Calculated properties

With DFT-r2SCAN, we obtain for IrPd2Al8 (space group C2/m) an electric field gradient (EFG) V$_{zz}$ at palladium nuclei of 3.64 ×10²¹ V/m², a Pd quadrupolar asymmetry parameter η$_Q$ of 0.64, a magnitude of e²qQ/h at the Pd site of 58.1 MHz and a highest Pd NQR frequency of 16.3 MHz. Calculations on Pd$_5$LaCaSb$_2$ (space group P4/mmm, #123) with DFT-r2SCAN yield a per-atom electron population of the occupied La(5d) states of 2.0, a La 5d-band center vs. E$_F$ (occupied states) of -2.62 eV, a per-atom electron population of the occupied La(4f) states of 0.2, a La 4f-band center vs. E$_F$ (occupied states) of -2.10 eV, a per-atom electron population of the occupied Pd(4d) states of 9.5 and a Pd 4d-band center vs. E$_F$ (occupied states) of -3.00 eV. Calculations on C$_8$H$_9$BrN$_2$O (space group P2$_1$, #4) with r²SCAN+rVV10 shifted to the HSE06 gap yield a 589 nm refractive index along an indicatrix axis inclined at 48° to a of 1.78, a n$_b$(589 nm) of 1.80 and a n(589 nm) at 39° from c of 1.82. Calculations on Cr$_2$Ga$_4$O$_9$ (space group P$\bar{3}$c1, #165) with r²SCAN+U yield a minimum gallium–oxygen bond distance d$_{min}$ of 1.92 angstrom and a minimum chromium–oxygen bond distance d$_{min}$ of 1.97 angstrom. With DFT-r2SCAN, we obtain for Ba2ZnSbO6 (space group R-3m) a ΔH$_f$ of -2.1 eV/atom. Calculations on Ag$_5$Y$_4$Sr (space group P4/mmm, #123) with DFT-r2SCAN yield a per-atom electron population of the occupied Y(4d) states of 2.2, an Y 4d-band center vs. E$_F$ (occupied states) of -1.86 eV, a per-atom electron population of the occupied Ag(4d) states of 9.8 and an Ag 4d-band center vs. E$_F$ (occupied states) of -5.16 eV. With DFT-r2SCAN, we obtain for Y4Ni2Zn5 (space group P2/m) a width of the energy range where the principal components of Re ε differ in sign of 0.00 eV and an average imaginary part of the interband relative permittivity (800–2500 nm) of 41. Calculations on Ti$_6$BAs$_2$ (space group P$\bar{6}$2m, #189) with DFT-r2SCAN yield a DOS at the Fermi level of 0.35 per eV per atom. With DFT-r2SCAN, we obtain for Mg$_2$CaSi$_2$ (space group I4/mmm, #139) an elastic constant C$_{11}$ of 112 GPa, an elastic constant C$_{12}$ of 21.4 GPa, an elastic constant C$_{13}$ of 32.0 GPa, an elastic constant C$_{33}$ of 135 GPa, an elastic constant C$_{44}$ of 32.5 GPa and an elastic constant C$_{66}$ of 27.5 GPa. Calculations on Zn$_9$Ni$_3$Sc (space group C2/m, #12) with DFT-r2SCAN yield an imaginary part of the interband dielectric function at 3 eV of 14 and an imaginary part of the interband dielectric function at 5 eV of 7.4. Calculations on Bi$_2$In$_3$Mg$_2$ (space group C2/m, #12) with r²SCAN+rVV10 yield an imaginary part of the interband dielectric function at 3 eV of 15 and an imaginary part of the interband dielectric function at 5 eV of 2.8. Calculations on CrGdS$_3$ (space group Pnma, #62) with r²SCAN shifted to the HSE06 gap yield a n (E ∥ a, λ = 589 nm) of 3.92, a n$_b$(589 nm) of 4.11 and a n$_c$(589 nm) of 3.50.